First-principles data

Calculations on the etch step (*NH)2(*O)Si(OH) + HF(g) + NH3(g) → (*NH)(*O)SiF(OH) + *NH2 + NH3(g) (HF breaking the Si-N back bond, with NH3 as the proton's relay) on amorphous Si2N2O with 1.7 NH2, 3.4 OH and 3.4 NH per nm² (at the Si that starts bonded to O at 1.62, O at 1.66, N at 1.70 and N at 1.73 Å, whose 1.73 Å bond breaks, 1.18 nm² cell) with r2SCAN+rVV10 (remark: one patch of a glass that a learned potential made; one site of one small amorphous model; the surface is metastable, as it has a lower form) yield a highest occupied level of the slab (before the step, relative to vacuum) of -5.58 eV, a lowest unoccupied level of the slab (before the step, relative to vacuum) of -1.15 eV, a change in the cell's outward dipole (at the transition state, from the surface before the step) of 0.31 e Å and a Hirshfeld charge of the reacting Si atom (at the transition state) of 0.48 e.
Calculations on mixed H/Cl-terminated Si(111), made from the one-H-per-top-Si-atom surface by replacing 5.2 H per nm² with Cl (A = 1.15 nm² per surface cell) with r2SCAN+rVV10 (remark: this method missed its lab check on level shifts) yield a highest occupied level of the slab (relative to vacuum) of -5.79 eV and a lowest unoccupied level of the slab (relative to vacuum) of -4.53 eV.
With r2SCAN+rVV10, we obtain for the etch step (*Ge)SiH3 → *GeH + SiH2(g) (SiH2 leaving; once the site has reacted with 2 H2) on H-covered Si0.5Ge0.5(100) surface (2×1, 1 H on each dimer atom) (Si site with initial bond lengths Si–H 1.48, 1.48, 1.49 Å and Si–Ge 2.39 Å, 1.48 and 2.39 Å bonds cleaved, 1.22 nm² cell) (remark: its k-points omit Γ, so the gap may be too wide; one random arrangement of the alloy) a highest occupied level of the slab (before the step, relative to vacuum) of -5.10 eV and a lowest unoccupied level of the slab (before the step, relative to vacuum) of -3.33 eV.
Calculations on the etch step (*N)3Si(NH2) + HCl(g) → (*N)2SiCl(NH2) + *NH (HCl breaking the Si-N back bond) on a-Si3N4 surface model with 4.3 NH2 sites and 4.3 NH sites per nm² (initial coordination shell of the reacting Si: 4 N at 1.72, 1.75, 1.77 and 1.77 Å, scissile bond 1.77 Å, supercell area 1.16 nm²) with r2SCAN+rVV10 (remark: one patch of a glass that a learned potential made; one site of one small amorphous model; the surface is metastable, as it has a lower form) yield a highest occupied level of the slab (before the step, relative to vacuum) of -4.52 eV and a lowest unoccupied level of the slab (before the step, relative to vacuum) of -0.78 eV.
Calculations on a full inhibitor layer of 1,2,4-triazole (bound by triazole + OH* → C2H2N3* + H2O) on a-Al2O3 with a surface OH coverage of 7.2 per nm² (A = 1.11 nm², θ = 2.7 molecules nm⁻²) with r2SCAN+rVV10 (remark: another form might fill its gaps; one patch of a glass that a learned potential made; sensitive to the site; some protons have moved; the slab has a lower form) yield a highest occupied level of the slab (relative to vacuum) of -7.10 eV and a lowest unoccupied level of the slab (relative to vacuum) of -2.68 eV.
With r2SCAN+rVV10, we obtain for the reaction N-AlMeCl* + H → N-AlCl(CH2)* + H2 (hydrogen abstraction by a radical; following N-H* + AlMe2Cl → N-AlMeCl* + CH4; the grafted Al is bonded to one N and one NH2 of the surface) on (10-10) surface of AlN with one NH2 group on each outermost aluminum atom and one hydrogen atom on each outermost nitrogen atom (lateral cell size 0.93 nm²) a highest occupied level of the slab (after the step, with any gaseous product gone, relative to vacuum) of -5.47 eV, a lowest unoccupied level of the slab (after the step, with any gaseous product gone, relative to vacuum) of -2.73 eV and a change in the cell's outward dipole (after the step, with any gaseous product gone, from the surface before the step) of 0.00 e Å.
Calculations on the etch step F2(g) → F (on the site's neighbour Ge and a further Ge) + F (on the site's own Ge), with the surface's Ge-Ge parted (the first reaction of F2 near the Ge-Ge back bond of (*Ge)3GeF) on H-Ge(111) surface with each top Ge atom singly terminated (1.25 nm² slab model) with r2SCAN+rVV10 (remark: its k-points omit Γ, so the gap may be too wide) yield a highest occupied level of the slab (before the step, relative to vacuum) of -4.99 eV and a lowest unoccupied level of the slab (before the step, relative to vacuum) of -3.51 eV.
Calculations on a neutral Ga atom on Al's site in clean AlN(0001)-2×2 with Al adatoms (1.00 nm² cell) with r2SCAN+rVV10 (remark: its k-points omit Γ, so the gap may be too wide) yield a highest occupied level of the slab (with Ga in an adatom's place, relative to vacuum) of -4.61 eV, a lowest unoccupied level of the slab (with Ga in an adatom's place, relative to vacuum) of -3.10 eV, a highest occupied level of the slab (with Ga in the top atomic layer (a site that bears an adatom), relative to vacuum) of -4.47 eV and a lowest unoccupied level of the slab (with Ga in the top atomic layer (a site that bears an adatom), relative to vacuum) of -3.01 eV.
With r2SCAN+rVV10, we obtain for the etch step (*O)SiF3 + CH2F2(g) → *OCH2F + SiF4(g) (CH2F2 breaking the last Si-O back bond; once the site has reacted with 2 HF) on a-SiO2 surface with OH coverage of 4.1 nm⁻² (reaction site: Si, initial bonds to F: 1.56, 1.57 and 1.57 Å, to O: 1.60 Å, bond broken: 1.60 Å, cell area: 1.45 nm²) (remark: one patch of a glass that a learned potential made; one site of one small amorphous model; the surface is metastable, as it has a lower form) a highest occupied level of the slab (before the step, relative to vacuum) of -8.19 eV, a lowest unoccupied level of the slab (before the step, relative to vacuum) of -1.76 eV and a change in the cell's outward dipole (at the transition state, from the surface before the step) of -0.21 e Å.
Calculations on the initially bare monoclinic ZrO2 (-111) surface at a HBr coverage of 3.0 nm⁻² (A = 1.33 nm² per surface cell) with r2SCAN+rVV10 (remark: a rebuilt layer, which a real surface needn't reach) yield a highest occupied level of the slab (relative to vacuum) of -7.06 eV and a lowest unoccupied level of the slab (relative to vacuum) of -3.28 eV.
Calculations on a full inhibitor layer of 3-hexyne (bound by hexyne + H* → C6H11*) on Cu2O(100) with bridging OH at an areal density of 5.6/nm², standing in for copper's native oxide (A = 1.43 nm², θ = 2.8 molecules nm⁻²) with r2SCAN+rVV10 (remark: this layer may not form) yield a highest occupied level of the slab (relative to vacuum) of -3.78 eV and a lowest unoccupied level of the slab (relative to vacuum) of -2.66 eV.
Calculations on HCl-treated TiO2 anatase (101) (bare before treatment, 3.4 HCl/nm² adsorbed) (A = 1.16 nm² per surface cell) with HSE06//r2SCAN+rVV10 yield a highest occupied level of the slab (relative to vacuum) of -8.66 eV and a lowest unoccupied level of the slab (relative to vacuum) of -5.29 eV.
With r2SCAN+rVV10, we obtain for a full inhibitor layer of (dimethylamino)trimethylsilane (bound by SiMe3(NMe2) + H* → SiC3H9* + C2H7N) on OH-covered wurtzite CoO(0001) (5.7 bridging OH/nm²) as a model for the native oxide on Co (A = 1.40 nm², θ = 2.8 molecules nm⁻²) (remark: this layer may not form) a highest occupied level of the slab (relative to vacuum) of -3.50 eV and a lowest unoccupied level of the slab (relative to vacuum) of -2.49 eV.
With r2SCAN+rVV10, we obtain for the reaction AlCl3 → AlCl2* + Cl* (dissociative adsorption) on bare amorphous InGaZnO4 (1.16 nm² cell) (remark: one patch of a glass that a learned potential made) a highest occupied level of the slab (before the step, relative to vacuum) of -7.25 eV, a lowest unoccupied level of the slab (before the step, relative to vacuum) of -5.33 eV and a change in the cell's outward dipole (at the transition state, from the surface before the step) of -0.36 e Å.
Calculations on initially bare monoclinic HfO2(-111), after replacing 10.7 O per nm² by 2 F each (1.31 nm² cell) with r2SCAN+rVV10 (remark: a rebuilt layer, which a real surface needn't reach) yield a highest occupied level of the slab (relative to vacuum) of -8.88 eV and a lowest unoccupied level of the slab (relative to vacuum) of -4.42 eV.
Calculations on bare 2×1-reconstructed diamond(100), dimers symmetric, following fluorine adsorption to 4.0 × 10¹⁴ cm⁻² (A = 1.01 nm² per surface cell) with r2SCAN+rVV10 (remark: r2SCAN+rVV10's magnetism here may be an artefact; this method missed its lab check on level shifts) yield a highest occupied level of the slab (relative to vacuum) of -6.58 eV and a lowest unoccupied level of the slab (relative to vacuum) of -4.46 eV.